Computed values

Crystal  Space group  System  Functional  Remark  Result
IrNi3Si4  R3  neutral Ir vacancy, 32-atom cell, from the pure elements  HSE06  doubtful: it includes the strain energy of another functional's geometry  energy of formation 2.6 eV
Cu4 Rh1  I4/m, No. 87  neutral V_Rh, 30-atom cell, Rh-rich growth conditions  BEEF-vdW  doubtful: it includes the strain energy of another functional's geometry  energy of formation 0.3 eV
Ca2 La1 Ni1 Sr1  P4/mmm, No. 123  neutral V_Ca, 30-atom simulation cell  PBEsol  -  density of electronic states g(E) within roughly 0.4 eV on either side of the Fermi level 0.945 states/eV per atom
As3 Be4 Rb1  P4/mmm, No. 123  neutral V_As (8-fold site), 64-atom simulation cell  r2SCAN+D3(BJ)-ATM  -  total spin magnetic moment of the cell 1 μ_B; largest atomic spin magnetic moment 0.040 μ_B
Ti3Ta3Ge4  C2  -  PBEsol  -  density of electronic states g(E) within roughly 0.4 eV on either side of the Fermi level 0.393 states/eV per atom
Ta2MoCo  P4/mmm  (110) surface, 4.5 Å film  EAM (force field)  -  surface energy per unit area 2.1 J/m²
Mg2 Pb2 S5 Sn1  R3m, No. 160  -  PBEsol  -  volume per atom 22 Å³/atom
Pb6 Sr1 Y1  Fm-3m, No. 225  Ag_Pb, site fraction 1/24  r2SCAN  -  density of electronic states g(E) within roughly 0.4 eV on either side of the Fermi level 0.429 states/eV per atom
Ag4 Al3 La2 Zn1  C222, No. 21  -  PBEsol  -  lattice parameter a 6.276 angstrom; unit-cell parameter b 6.277 angstrom; lattice parameter c 10.50 angstrom
N1 Ta1 Ti1  P3m1, No. 156  P_N, site fraction 1/9  PBEsol  -  substitutional energy 3.3 eV
In1 Pd2 S3  P-3m1, No. 164  Pb_In, site fraction 1/6  rMS-RPBEl  doubtful: it includes the strain energy of another functional's geometry  substitutional energy 0.3 eV
trigonal BaSi2  P-3m1  neutral Au interstitial, 27-atom cell  r2SCAN+SOC  -  density of electronic states g(E) within roughly 0.4 eV on either side of the Fermi level 0.267 states/eV per atom
In1 Sc3 Zn2  P4/mmm, No. 123  -  PET-OMat-S (machine-learned potential)  -  E_f -0.4 eV per atom
Ca2PtAuN  P4/mmm  neutral Pt-on-Au antisite, 30-atom cell  optB86b-vdW  -  density of electronic states g(E) within roughly 0.4 eV on either side of the Fermi level 0.422 states/eV per atom
Ge4 Ir3 La2 Rh1  P-4m2, No. 115  neutral H_i, 30-atom simulation cell  r2SCAN  -  density of electronic states g(E) within roughly 0.4 eV on either side of the Fermi level 0.499 states/eV per atom
Hf6 N1 S1  P-31c, No. 163  -  r2SCAN+D3(BJ)+SOC  -  density of electronic states g(E) within roughly 0.4 eV on either side of the Fermi level 0.474 states/eV per atom
Cd1 K2 Si1 Te4  -  (100)-cut slab, around 13 Å in thickness, indices relative to the ordered structure's axes  HSE12s  -  calculated minimum direct band gap 2.052 eV
Br6 Cs1 Mn1 Sc1  P312, No. 149  Cl_Br, 16.7% Cl doping  r2SCAN  -  total spin magnetic moment of the cell 5 μ_B; largest atomic spin magnetic moment 4.560 μ_B
Ag6 Ga5 Zn1  C2/m, No. 12  (010) surface plane, 8.7 Å slab  r2SCAN  -  ⟨dNN⟩ 2.730 angstrom; geometric slab thickness excluding atomic radii 7.300 angstrom; minimum nearest-neighbour distance 2.689 angstrom
In4Se3S  -  Cl substituting for Se (site 3 of 3) in a sheet, 1 in 12  PBEsol  doubtful  substitutional energy 0.4 eV
Si8 Ti5 Zr3  Pm, No. 6  Ag_Ti (site 5 of 5), 20% Ag doping  LDA  -  density of electronic states g(E) within roughly 0.4 eV on either side of the Fermi level 0.538 states/eV per atom
Sc6PtTe2  P-62m  (10-10) surface, 20.1 Å film  r2SCAN  -  density of electronic states g(E) within roughly 0.2 eV on either side of the Fermi level 1.065 states/eV per atom
Mo2 S1 Te3  P-6m2, No. 187  Fe_Mo (site 1 of 3), site fraction 1/12  r2SCAN  doubtful: it includes the strain energy of another functional's geometry  substitutional energy 2.4 eV
Ge1 La2 Ru2 Si1  P4mm, No. 99  Pb_Si, site fraction 1/4  PBEsol  -  density of electronic states g(E) within roughly 0.4 eV on either side of the Fermi level 0.710 states/eV per atom